Simulation summary

Calculations on the reaction SiClN(CH3)2* → SiN(CH3)2* + Cl* on Co/Si-terminated CoSi(100) with harmonic transition-state theory on RPBE//rev-vdW-DF2 (remark: the saddle has no imaginary mode on a rigid slab; an earlier saddle may be higher) yield a log10 k_fwd (s⁻¹) at 200 °C of 9.4, a log10 k_fwd (s⁻¹) at 300 °C of 10.2 and a log10 k_fwd (s⁻¹) at 400 °C of 10.7. With harmonic transition-state theory on optB88-vdW//rev-vdW-DF2, we obtain for the reaction CH3N* → CH2N* + H* on Si-terminated Mo3Si(110) (remark: the same calculation in rev-vdW-DF2 missed its lab check on barriers) a log10 k_fwd (s⁻¹) at 200 °C of 3.7, a log10 k_fwd (s⁻¹) at 300 °C of 5.2, a log10 k_fwd (s⁻¹) at 400 °C of 6.3 and a 300 °C reverse rate constant per site at unit coverages, log10(k/s⁻¹) of 10.0. Calculations on the reaction MoF5* + Si* → MoF4* + SiF* on Si-terminated hexagonal MoSi2(10-11) with harmonic transition-state theory on RPBE//rev-vdW-DF2 (remark: the surface itself rearranges; further bonds break past the saddle) yield a log10 of the forward rate constant in s⁻¹ at 200 °C, per site at unit coverages of 2.9, a log10 of the forward rate constant in s⁻¹ at 300 °C, per site at unit coverages of 4.7, a log10 of the forward rate constant in s⁻¹ at 400 °C, per site at unit coverages of 6.0 and a 300 °C reverse rate constant per site at unit coverages, log10(k/s⁻¹) of -1.6. Calculations on CF* → C* + F* on Mo(110) with harmonic transition-state theory on RPBE//rev-vdW-DF2 yield a log10 k_fwd (s⁻¹) at 200 °C of 5.1, a log10 k_fwd (s⁻¹) at 300 °C of 6.4, a log10 k_fwd (s⁻¹) at 400 °C of 7.4 and a 300 °C reverse rate constant per site at unit coverages, log10(k/s⁻¹) of -4.0. Calculations on the reaction AlH2(Cp)* → AlH2* + (Cp)* on Al-terminated γ-TiAl(110) with harmonic transition-state theory on optB88-vdW//rev-vdW-DF2 (remark: the same calculation in rev-vdW-DF2 missed its lab check on barriers; a bond is so stretched that an adsorbate may be little more than its pieces) yield a log10 k_fwd (s⁻¹) at 200 °C of 5.3, a log10 k_fwd (s⁻¹) at 300 °C of 6.6 and a log10 k_fwd (s⁻¹) at 400 °C of 7.5. With harmonic transition-state theory on optB88-vdW//rev-vdW-DF2, we obtain for SiHCl* → SiCl* + H* on the Si-terminated NiSi₂(111) surface (remark: the same calculation in rev-vdW-DF2 missed its lab check on barriers) a log10 k_fwd (s⁻¹) at 200 °C of 8.8, a log10 k_fwd (s⁻¹) at 300 °C of 9.5, a log10 k_fwd (s⁻¹) at 400 °C of 10.1 and a 300 °C reverse rate constant per site at unit coverages, log10(k/s⁻¹) of 9.5. Calculations on Al(CH₃)₂Cl* + ScBr₃* -> Al(CH₃)₂BrCl* + ScBr₂* on Al/Sc-terminated Al₃Sc (111) with harmonic transition-state theory on r2SCAN+rVV10//rev-vdW-DF2 (remark: the same calculation in rev-vdW-DF2 missed its lab check on barriers; a lower path, on which other bonds change too, may exist; only an estimate, as no saddle converged) yield a log10 of the forward rate constant in s⁻¹ at 200 °C, per site at unit coverages of -2.3, a log10 of the forward rate constant in s⁻¹ at 300 °C, per site at unit coverages of 0.5, a log10 of the forward rate constant in s⁻¹ at 400 °C, per site at unit coverages of 2.4 and a 300 °C reverse rate constant per site at unit coverages, log10(k/s⁻¹) of 9.9. Calculations on the bond scission of adsorbed RuH₂(PF₃)₂ that gives RuH₂(PF₃)* and PF₃* on the Al-terminated (100) surface of RuAl with harmonic transition-state theory on RPBE//rev-vdW-DF2 yield a log10 k_fwd (s⁻¹) at 200 °C of -1.6, a log10 k_fwd (s⁻¹) at 300 °C of 1.2 and a log10 k_fwd (s⁻¹) at 400 °C of 3.2. With harmonic transition-state theory on optB88-vdW//rev-vdW-DF2, we obtain for the reaction cyclo[CCCH2CH2CCH(O)CH2CH2]* → cyclo[CCCH2CH2CH(O)CCHCH2]* + H* on Ir(211) (remark: the same calculation in rev-vdW-DF2 missed its lab check on barriers) a log10 k_fwd (s⁻¹) at 200 °C of 8.3, a log10 k_fwd (s⁻¹) at 300 °C of 9.2, a log10 k_fwd (s⁻¹) at 400 °C of 9.8 and a 300 °C reverse rate constant per site at unit coverages, log10(k/s⁻¹) of 3.5. Calculations on cyclo[C(CH₂CH₃)(SiH)CHCHCHCH]* → cyclo[C(CH₂CH₃)(Si)CHCHCHCH]* + H* on Ni-terminated δ-Ni₂Si(100) (axes b < a < c) with harmonic transition-state theory on RPBE//rev-vdW-DF2 yield a log10 k_fwd (s⁻¹) at 200 °C of 13.0, a log10 k_fwd (s⁻¹) at 300 °C of 13.1, a log10 k_fwd (s⁻¹) at 400 °C of 13.1 and a 300 °C reverse rate constant per site at unit coverages, log10(k/s⁻¹) of 11.0. With harmonic transition-state theory on rev-vdW-DF2, we obtain for the reaction Ru(PhEt)(chd)* + O* → Ru(cyclo[CH2CHCHCHCHCH])(PhEt)* + OH* on Ru(10-15) (PhEt: ethylbenzene, chd: 1,3-cyclohexadiene) (remark: this method missed its lab check on barriers; a bond is so stretched that an adsorbate may be little more than its pieces; the barrier may be far too high, as the path may not begin at the reactant's lowest pose) a log10 of the forward rate constant in s⁻¹ at 200 °C, per site at unit coverages of -1.2, a log10 of the forward rate constant in s⁻¹ at 300 °C, per site at unit coverages of 1.3 and a log10 of the forward rate constant in s⁻¹ at 400 °C, per site at unit coverages of 3.0. With harmonic transition-state theory on optB88-vdW//rev-vdW-DF2, we obtain for the bond scission of adsorbed Ta(C₂H₅)I₄ that gives TaI₄* and C₂H₅* on the Al-terminated (110) surface of Al₃Ta (remark: the same calculation in rev-vdW-DF2 missed its lab check on barriers) a log10 k_fwd (s⁻¹) at 200 °C of 9.8, a log10 k_fwd (s⁻¹) at 300 °C of 10.3, a log10 k_fwd (s⁻¹) at 400 °C of 10.7 and a 300 °C reverse rate constant per site at unit coverages, log10(k/s⁻¹) of 0.0.